amorphous form of InGaZnO$_4$, O atom (bonded to 1 In and 3 Zn; 3.17 Å from the defect) at interstitial H (charge -1; as H on metal; nearest metals Zn at 1.7 Å, Zn at 1.7 Å, Ga at 2.8 Å, Zn at 3.4 Å and Ga at 3.5 Å) by HSE06 on r2SCAN geometries (remark: such values missed their lab check; a learned potential made the glass; usually not the lowest form at this charge; includes a lasting rearrangement of the glass) => oxygen-17 quadrupolar coupling C_Q 1.72 MHz
amorphous phase of In-Ga-Zn-O with 3:1:2 cation stoichiometry, O atom (bonded to 2 In and 1 Ga; 3.56 Å from the defect) at an O vacancy (charge 0; the missing O was bonded to 4 In; nearest metals In at 1.7 Å, In at 2.1 Å, In at 2.2 Å, In at 2.4 Å and Ga at 3.4 Å) by r²SCAN (remark: such values missed their lab check; a learned potential made the glass; includes a lasting rearrangement of the glass) => oxygen-17 quadrupolar coupling C_Q 5.02 MHz, electric field gradient asymmetry parameter 0.59
amorphous In-Ga-Zn oxide (In:Ga:Zn = 5:1:3), O atom (bonded to 4 In at 2.18 to 2.33 Å), defect-free, quenched sample 4 by LAK on r2SCAN geometries (remark: such values missed their lab check; a learned potential made the glass) => oxygen-17 quadrupolar coupling C_Q 1.98 MHz
amorphous In-Zn-O with In:Zn = 1:5, O atom (bonded to 4 Zn; 3.44 Å from the defect) at interstitial H (charge -1; as H on metal; nearest metals Zn at 1.7 Å, Zn at 1.9 Å, Zn at 2.3 Å, Zn at 2.6 Å and Zn at 3.1 Å) by LAK on r2SCAN geometries (remark: such values missed their lab check; a learned potential made the glass; usually not the lowest form at this charge) => oxygen-17 quadrupolar coupling C_Q -1.85 MHz
amorphous phase of In-Ga-Zn-O with 4:2:3 cation stoichiometry, O atom (bonded to 3 In and 1 Zn; 3.43 Å from the defect) at interstitial H (charge -1; as a hydroxyl; nearest metals Ga at 2.4 Å, Zn at 2.5 Å, Ga at 2.8 Å, Ga at 2.9 Å and In at 3.0 Å) by LAK on r2SCAN geometries (remark: such values missed their lab check; a learned potential made the glass; it may ionize in a larger cell; metals trap two of the electrons, and in HSE06 such forms are almost never as stable as charge +1; includes a lasting rearrangement of the glass) => oxygen-17 quadrupolar coupling C_Q 1.89 MHz
amorphous phase of In-Ga-Zn-O with 2:1:1 cation stoichiometry, O atom (bonded to 2 In and 1 Ga; 3.47 Å from the defect) at an O vacancy holding one H (charge -1; as H on metal; the missing O was bonded to 3 In and 1 Zn; nearest metals Zn at 1.9 Å, In at 2.2 Å, In at 2.2 Å, In at 2.8 Å and Zn at 3.5 Å) by LAK on r2SCAN geometries (remark: such values missed their lab check; a learned potential made the glass; it may ionize in a larger cell; metals trap two of the electrons, and in HSE06 such forms are almost never as stable as charge +1) => oxygen-17 quadrupolar coupling C_Q 3.67 MHz
amorphous In-Ga-Zn oxide (In:Ga:Zn = 2:2:1), O atom (bonded to 1 In and 2 Ga; 2.71 Å from the defect) at interstitial H (charge -1; as H on metal; nearest metals Zn at 1.8 Å, In at 1.8 Å, Ga at 2.5 Å, Ga at 3.1 Å and In at 3.2 Å) by r²SCAN (remark: such values missed their lab check; a learned potential made the glass; usually not the lowest form at this charge) => oxygen-17 quadrupolar coupling C_Q 5.45 MHz, electric field gradient asymmetry parameter 0.62
amorphous phase of In-Ga-Zn-O with 1:1:2 cation stoichiometry, O atom (bonded to 2 In and 1 Ga; to 2 In, 1 Ga and 1 Zn without the defect; 3.33 Å from the defect) at an O vacancy holding one H (charge -1; as H on metal; the missing O was bonded to 1 In, 1 Ga and 2 Zn; nearest metals Zn at 1.9 Å, Zn at 1.9 Å, In at 2.5 Å, Ga at 2.9 Å and In at 3.4 Å) by r²SCAN (remark: such values missed their lab check; a learned potential made the glass; it may ionize in a larger cell; metals trap two of the electrons, and in HSE06 such forms are almost never as stable as charge +1; includes a lasting rearrangement of the glass) => oxygen-17 quadrupolar coupling C_Q 4.49 MHz, electric field gradient asymmetry parameter 0.85